{"formula": "otherwise H-saturated Si(110) surface", "case": "band of the bend of SiH bonded to three Si (2 modes per cell) at the reacting site after the step GeH4(g) → GeH3* + H* (at two bonded surface atoms (bare Si and bare Si)), 1.3 nm² cell", "xc": "r2SCAN+rVV10", "remark": "the product may have lower forms", "harmonic wavenumber of the band's lowest mode [cm-1]": 625, "harmonic wavenumber of the band's highest mode [cm-1]": 636}
{"formula": "SiO2(101) (α-cristobalite, 4.9 single silanols/nm²)", "case": "band of the bend of OH bonded to Si (mixed with the motion of the slab's own bonds; Si-O stretch of OH bonded to Si; the higher in wavenumber of 2 such; 5 modes per cell) at the reacting site before the step O-H* + Si(nPr)(OMe)3 → O-Si(nPr)(OMe)2* + MeOH, 1.6 nm² cell", "xc": "r2SCAN+rVV10", "remark": "such values missed their lab check in r2SCAN+rVV10", "harmonic wavenumber of the band's lowest mode [cm-1]": 950, "harmonic wavenumber of the band's highest mode [cm-1]": 984, "harmonic wavenumber (as seen by a field normal to the surface) [cm-1]": 951, "harmonic wavenumber (as seen by a field parallel to the surface) [cm-1]": 966}